Simulation summary

Compound & Case & Method & Remark & Result \\
\hline
polar orthorhombic (Pca21) HfO$_2$ with Ba on 3.12% of the cation sites and compensating vacancies on 1.56% of the O sites & (001) film, in-plane biaxial strain 0%, a single quasi-random Hf$_{31}$BaO$_{63}$ configuration, best (lowest) unconstrained path found for reversing P in 32 f.u. & HSE06 on r²SCAN+rVV10 geometries & not checked against measurements & polarization switching barrier 39.0 meV per formula unit \\
polar orthorhombic (Pca21) ZrO$_2$ with In on 12.5% of the cation sites and compensating vacancies on 3.12% of the O sites & unstressed, one Zr$_{28}$In$_4$O$_{62}$ SQS, uniform polarization inversion, polar → tetragonal → reversed polar & HSE06 on r²SCAN+rVV10 geometries & not checked against measurements & polarization switching barrier 29.4 meV per formula unit \\
wurtzite AlN alloyed with Mg and Zr at 4.17% and 4.17% of the cation sites, respectively & no applied stress, one quasirandom Al$_{44}$Mg$_2$Zr$_2$N$_{48}$ supercell, lowest-energy route found for polarity inversion of 48 f.u., path unconstrained & r²SCAN+rVV10 & not checked against measurements & polarization switching barrier 85.9 meV per formula unit \\
polar orthorhombic (Pca21) ZrO$_2$ with Y on 12.5% of the cation sites and Nb on 12.5% of the cation sites & no applied stress, one quasirandom Zr$_{24}$Y$_4$Nb$_4$O$_{64}$ supercell, lowest-energy route found for polarity inversion of 32 f.u., path unconstrained & DFT (LDA) & not checked against measurements & polarization switching barrier 16.3 meV per formula unit \\
wurtzite AlN alloyed with Mg and Sn at 12.5% and 12.5% of the cation sites, respectively & stress-free, single Al$_{36}$Mg$_6$Sn$_6$N$_{48}$ special quasirandom structure, collective polarization reversal through the hexagonal-BN-like intermediate & DFT (r2SCAN) & not checked against measurements & polarization switching barrier 224.6 meV per formula unit; energy difference between the reversed and initial states at fixed dopant positions -6.1 meV per formula unit; P$_s$ along c (ΔP/2) 127.4 μC cm⁻² \\
lanthanum- and cerium-doped Pca2_1 ZrO$_2$ with the two dopants on 6.25% and 3.12% of the cation sites respectively and 1.56% of the O sites vacant for charge compensation & unstressed, one Zr$_{29}$La$_2$CeO$_{63}$ SQS, uniform polarization inversion, SA-type oxygen displacement across the cation planes, Pbcm structure on the path & DFT-PBEsol & not checked against measurements & polarization switching barrier 123.6 meV per formula unit; energy difference between the reversed and initial states at fixed dopant positions -0.9 meV per formula unit; P$_s$ along c (ΔP/2) 68.7 μC cm⁻² \\
polar orthorhombic (Pca21) HfO$_2$ with Ni on 3.12% of the cation sites and compensating vacancies on 1.56% of the O sites & unstressed, one Hf$_{31}$NiO$_{63}$ SQS, uniform polarization inversion, SA-type oxygen displacement across the cation planes, Pbcm structure on the path & r²SCAN+rVV10 & not checked against measurements & polarization switching barrier 165.2 meV per formula unit; energy difference between the reversed and initial states at fixed dopant positions 0.0 meV per formula unit; P$_s$ along c (ΔP/2) 67.5 μC cm⁻² \\
wz-AlN with a cation-site Sc concentration of 41.7% & stress-free, single Al$_{28}$Sc$_{20}$N$_{48}$ special quasirandom structure, collective polarization reversal through the hexagonal-BN-like intermediate & DFT-PBEsol & not checked against measurements; probably an upper bound & polarization switching barrier 20.8 meV per formula unit \\
polar orthorhombic (Pca21) ZrO2 with Sc on 6.25% of the cation sites and Nb on 6.25% of the cation sites & stress-free, one quasi-random Zr28Sc2Nb2O64 cell, uniform polarization reversal with oxygen crossing the cation planes, through Pbcm & DFT-PBEsol & not checked against measurements & polarization switching barrier 127.0 meV per formula unit; energy difference between the reversed and initial states at fixed dopant positions 0.8 meV per formula unit; P$_s$ along c (ΔP/2) 66.5 μC cm⁻² \\
polar orthorhombic (Pca21) ZrO2 with Ge on 6.25% of the cation sites & (111) film at +1% biaxial strain, one quasi-random Zr30Ge2O64 cell, lowest unconstrained path found for polarization reversal in 32 formula units & DFT-PBEsol & not checked against measurements; the path passes a structure below both polar states & polarization switching barrier 7.9 meV per formula unit \\
wurtzite AlN with B on 4.17% of the cation sites & (0001) film at +2% biaxial strain, one quasi-random Al46B2N48 cell, lowest unconstrained path found for polarization reversal in 48 formula units & r²SCAN+rVV10 & not checked against measurements & polarization switching barrier 79.4 meV per formula unit \\
polar orthorhombic (Pca21) Hf$_{0.5}$Zr$_{0.5}$O$_2$ with La on 6.25% of the cation sites and compensating vacancies on 1.56% of the O sites & biaxially strained (-2%) (111) film, single Hf$_{15}$Zr$_{15}$La$_2$O$_{63}$ SQS, coherent polarization reversal through the tetragonal structure & r²SCAN+rVV10 & not checked against measurements & polarization switching barrier 63.0 meV per formula unit; energy difference between the reversed and initial states at fixed dopant positions 53.2 meV per formula unit; P$_s$ along c (ΔP/2) 49.0 μC cm⁻²; P$_s$ (⊥ film plane) 29.2 μC cm⁻² \\
ferroelectric orthorhombic (Pca2_1) HfO$_2$ with 4.69% uncompensated oxygen vacancies (per O site) & zero stress, Hf$_{32}$O$_{61}$ supercell, homogeneous switching with the polar and spacer layers exchanging roles & DFT (LDA) & not checked against measurements & polarization switching barrier 74.4 meV per formula unit; energy difference between the reversed and initial states at fixed dopant positions 17.2 meV per formula unit; P$_s$ along c (ΔP/2) 58.4 μC cm⁻² \\
polar orthorhombic (Pca21) HfO$_2$ with La on 3.12% of the cation sites and Ta on 3.12% of the cation sites & unstressed, one Hf$_{30}$LaTaO$_{64}$ SQS, uniform polarization inversion, SA-type oxygen displacement across the cation planes, Pbcm structure on the path & DFT (r2SCAN) & not checked against measurements & polarization switching barrier 173.6 meV per formula unit; energy difference between the reversed and initial states at fixed dopant positions 0.5 meV per formula unit; P$_s$ along c (ΔP/2) 69.5 μC cm⁻² \\
wz-GaN with a cation-site Sc concentration of 50% & (0001) thin film, in-plane biaxial strain +1%, one Ga$_{24}$Sc$_{24}$N$_{48}$ quasirandom supercell, homogeneous ferroelectric switching along the path through the planar h-BN-like configuration & HSE06 on r²SCAN+rVV10 geometries & not checked against measurements & polarization switching barrier 136.4 meV per formula unit \\
wurtzite AlN with La on 8.33% of the cation sites & (0001) film at -2% biaxial strain, one quasi-random Al44La4N48 cell, lowest unconstrained path found for polarization reversal in 48 formula units & DFT (LDA) & not checked against measurements & polarization switching barrier 55.7 meV per formula unit \\
lanthanum- and gallium-doped Pca2_1 ZrO$_2$ with the two dopants on 3.12% and 3.12% of the cation sites respectively and 1.56% of the O sites vacant for charge compensation & unstressed, one Zr$_{30}$LaGaO$_{63}$ SQS, uniform polarization inversion, polar → tetragonal → reversed polar & HSE06 on r²SCAN+rVV10 geometries & not checked against measurements & polarization switching barrier 19.1 meV per formula unit \\
wurtzite GaN with Sc on 41.7% of the cation sites & (0001) film at -1% biaxial strain, one quasi-random Ga28Sc20N48 cell, uniform polarization reversal through the layered hexagonal structure & DFT (r2SCAN) & not checked against measurements & polarization switching barrier 325.8 meV per formula unit; energy difference between the reversed and initial states at fixed dopant positions -1.4 meV per formula unit \\
gadolinium- and scandium-doped Pca2_1 HfO$_2$ with the two dopants on 3.12% and 3.12% of the cation sites respectively and 1.56% of the O sites vacant for charge compensation & no applied stress, one quasirandom Hf$_{30}$GdScO$_{63}$ supercell, lowest-energy route found for polarity inversion of 32 f.u., path unconstrained & DFT (r2SCAN) & not checked against measurements & polarization switching barrier 53.2 meV per formula unit \\
wz-AlN with a cation-site Sc concentration of 41.7% & (0001) film, in-plane biaxial strain 0%, a single quasi-random Al$_{28}$Sc$_{20}$N$_{48}$ configuration, best (lowest) unconstrained path found for reversing P in 48 f.u. & DFT-PBEsol & not checked against measurements & polarization switching barrier 51.8 meV per formula unit \\
polar orthorhombic (Pca21) HfO2 with Sr on 3.12% of the cation sites and compensating vacancies on 1.56% of the O sites & (001) film at 0% biaxial strain, one quasi-random Hf31SrO63 cell, uniform polarization reversal with oxygen crossing the cation planes, through Pbcm & DFT (r2SCAN) & not checked against measurements & polarization switching barrier 175.2 meV per formula unit; energy difference between the reversed and initial states at fixed dopant positions -0.1 meV per formula unit; P$_s$ along c (ΔP/2) 67.1 μC cm⁻² \\
polar orthorhombic (Pca21) Hf0.5Zr0.5O2 with Y on 6.25% of the cation sites, compensating vacancies on 1.56% of the O sites and uncompensated vacancies on 1.56% of the O sites & stress-free, one quasi-random Hf15Zr15Y2O62 cell, lowest unconstrained path found for polarization reversal in 32 formula units & HSE06 on r²SCAN+rVV10 geometries & not checked against measurements; its saddle is one of uniform reversal; a path that begins at a vacancy wasn't tried & polarization switching barrier 30.8 meV per formula unit \\
wz-AlN with a cation-site Nd concentration of 16.7% & stress-free, single Al$_{40}$Nd$_8$N$_{48}$ special quasirandom structure, collective polarization reversal through the hexagonal-BN-like intermediate & r²SCAN+rVV10 & not checked against measurements & polarization switching barrier 302.1 meV per formula unit; energy difference between the reversed and initial states at fixed dopant positions 10.5 meV per formula unit; P$_s$ along c (ΔP/2) 122.0 μC cm⁻² \\
polar orthorhombic (Pca21) ZrO$_2$ with Y on 6.25% of the cation sites and Nb on 6.25% of the cation sites & (001) layer under equibiaxial strain of 0%, one Zr$_{28}$Y$_2$Nb$_2$O$_{64}$ special quasi-random cell, domain-wall-free switching with interchange of spacer and polar sublayers & DFT (LDA) & not checked against measurements & polarization switching barrier 32.6 meV per formula unit; energy difference between the reversed and initial states at fixed dopant positions -1.4 meV per formula unit; P$_s$ along c (ΔP/2) 56.1 μC cm⁻² \\